SnCaBa2Se2S2 [P2/m] by r²SCAN (remark: doubtful: the cell and its end members may not have kept one structure) => mixing enthalpy with respect to P2/m Ba2CaSnSe4 and P2/m Ba2CaSnS4 15.50 meV/atom